Formula & Space group & System & Method & Remark & Result \\
\hline
unpassivated diamond (100) 2×1 with symmetric dimers & - & O atom (in C5H7O2; bonded to C, and to C of the surface) of reacted acetylacetone (enol) (split into C5H7O2 (on C) and H (on C)), θ = 0.99 nm⁻² & r²SCAN ΔSCF on r²SCAN+rVV10 geometries & not checked against measurements; other products may be lower & O 1s binding energy minus that of O bonded to C in gaseous acetylacetone 0.72 eV; initial-state part of the O 1s shift (relative to O bonded to C in gaseous Hacac) 1.95 eV; O 1s CLS, final-state (screening) term, relative to O bonded to C in gaseous Hacac -1.23 eV \\
4H-SiC(000-1) surface with every top C atom bearing one H, once 2.0 HCl/nm² have been adsorbed & - & 0.98 nm² surface cell & RPBE//r²SCAN+rVV10 & a rebuilt layer, which a real surface needn't reach; on the hexagonally stacked one of this polytype's two terraces; r2SCAN+rVV10 missed its lab check on level shifts & vacuum-level shift ΔE$_{vac}$ from the unmodified surface, with the slab-interior potential as reference 1.29 eV \\
amorphous GaZnO_x (Ga/Zn = 1/1) & - & O atom (bonded to 3 Ga; 2.84 Å from the defect) at an O vacancy holding one H (charge -1; as H on metal; the missing O was bonded to 1 Ga and 3 Zn; nearest metals Ga at 1.8 Å, Zn at 2.6 Å, Zn at 2.6 Å, Zn at 2.7 Å and Ga at 2.8 Å) & r2SCAN & such values missed their lab check; a learned potential made the glass; metals trap two of the electrons; includes a lasting rearrangement of the glass & C_Q(¹⁷O) 6.00 MHz; quadrupole asymmetry parameter η 0.27 \\
Cl:Si$_{0.5}$Ge$_{0.5}$(100)-(2×1) with both atoms of every dimer singly Cl-terminated & - & C atom (in C2H5; bonded to 3 H and C) of reacted ZnEt2 (split into C2H5ClZn (with Cl from the slab, on Cl) and C2H5 (on Ge)), θ = 0.82 nm⁻² & PBEsol ΔSCF on r²SCAN+rVV10 geometries & not checked against measurements; one random arrangement of the alloy; other products may be lower & C 1s core-level shift (CLS) relative to C bonded to 3 H and C in gas-phase ZnEt2 -0.68 eV \\
Co & P63/mmc & free-standing 0.79 nm thick (0001) film, 4 atomic layers, with 9.6 H atoms/nm² adsorbed in an ordered layer on the top face, 300 K, current along [11-20] & RPBE on rescaled PBEsol geometries & not checked against measurements; for the clean film: a lower magnetic state may have been missed & G$_{bal}$/G$_{bal}$,clean along the same crystal direction 0.855 \\
interstitial H near the interface of pseudomorphic Si on Si0.75Ge0.25(001) & - & 6.8 Å into the Si from interface 1, bonded to 2 Si at charge +1, bonded to 1 Si at charge -1 & r2SCAN & one site in one model; its depth differs with its charge; the same calculation in HSE06 missed its lab check & effective U for charge state 0 -0.07 eV \\
interstitially incorporated H close to where an amorphous Al$_{2}$O$_{3}$ film meets bixbyite-phase In$_{2}$O$_{3}$(001) & - & 2.6 Å into the bixbyite In2O3 from interface 2, bonded to 1 O at charge +1, bonded to 1 Al + 1 In at charge -1 & HISS & one site in one model; a metastable level in HSE06; not converged with the cell's size; its depth differs with its charge; the same calculation in HSE06 missed its lab check & 0/-1 transition level above the VBM of bixbyite In$_{2}$O$_{3}$ 1.92 eV \\
W(CO)6 adsorbed on a free monolayer of WSe2 & - & coverage 0.66 per nm², intact & rev-vdW-DF2//r²SCAN+rVV10 & not checked against measurements & adsorption energy E$_{ads}$ (negative = exothermic) -0.32 eV \\
NiAl & Pm-3m & Mn–C complex, with Mn substituting for Al and C sitting off-center in the Ni vacancy,, CsCl-type structure, 108-site supercell & RPBE on rescaled r²SCAN geometries & not checked against measurements; the lone C has another site of nearly the same energy; may include binding to the vacancy beside C & maximum binding energy among the configurations examined (attraction positive) 0.682 eV \\
gas-phase ion-pair formation e⁻ + CrO2H(NMe2) → CrO2(NMe2)⁺ + H⁻ + e⁻ & - & - & r²SCAN-D4//ωB97X-D3(BJ) & not checked against measurements; the double hybrid and the other functionals disagree & 0 K thermochemical threshold energy 10.40 eV \\
zinc-blende GaSb & F-43m & vacancy of Ga, net spin 1 μB at charge -2 and 0 μB at charge -3 & HISS & from an extrapolated curve; such barriers missed their lab check, and real ones can be far lower & classical h⁺ capture barrier (CCD curve crossing, q$_{initial}$ = -3) 0.83 eV \\
MgZnO2 (Pmc21) with Ga on 12.5% of the Zn sites (2.6×10²¹ cm⁻³) & - & ordered alloy, periodic array of neutral dopants, at the undoped r2SCAN lattice, no spin-orbit coupling & LAK on r²SCAN geometries & not checked against measurements & Fermi energy measured from the bottom of the conduction band 1.542 eV \\